Simulation summary

Q: What does GGA-PBEsol give for antimony on Si sites in the B20 CoSi(001) / Ti-terminated TiN(111) coincidence interface (interfacial solute density of one atom per 1.15 nm², 6:15 surface cells in coincidence at 0°, TiN side strained by 1.5% and -2.4%) (remark: not checked against measurements; an idealized interface, with no sites tried inside the TiN; the interface was relaxed in a higher electronic state)?
A: The segregation energy at the most stable site, relative to a substitutional site in bulk CoSi (negative = favorable segregation) is -1.41 eV.

Task: estimate the r²SCAN result for Cl on the Co site at the coincidence interface between B20 CoSi(001) and O-terminated α-quartz SiO2(0001) (most compressed Co site, solute density 1/1.54 nm⁻², coincidence cell 8:7, twist 0°, ε(SiO2) = 2.9%, 1.8%) (remark: not checked against measurements; an idealized interface, with no sites tried inside the SiO2; the partner has distorted; the host has moments that may be an artifact; the interface was relaxed in a higher electronic state; the solute relaxes over 1 Å off that site).
Answer: energy of the segregated solute minus that of the solute on a substitutional site in bulk CoSi -5.39 eV